Calculated properties

## monoclinic barium titanium aluminum oxide (BaTi₂AlO₆) (space group Cm, No. 8)
DFT (r2SCAN) results
min. Ba–1NN distance: 2.438 Å
largest Ba–ligand distance in the first coordination shell: 2.625 Å

## rhombohedral barium nickel oxide (Ba₆Ni₅O₁₅) (space group R32, No. 155)
DFT (r2SCAN) results
remark: doubtful: two programs disagree under PBEsol
min. Ba–1NN distance: 2.563 Å

## monoclinic Ba₄MgAgSn₄ intermetallic (space group Cm, No. 8)
DFT (r2SCAN) results
min. Ba–1NN distance: 3.535 Å
largest Ba–ligand distance in the first coordination shell: 4.728 Å

## monoclinic barium silver antimonide (Ba₃Ag₂Sb₄) (space group C2/m, No. 12)
DFT (r2SCAN) results
min. Ba–1NN distance: 3.569 Å
largest Ba–ligand distance in the first coordination shell: 3.829 Å

## Ba3Ga4Ge2 (space group C2/m), +0.75% biaxial strain in the (001) plane
DFT (r2SCAN) results
remark: doubtful
min. Ba–1NN distance: 3.533 Å
largest Ba–ligand distance in the first coordination shell: 3.683 Å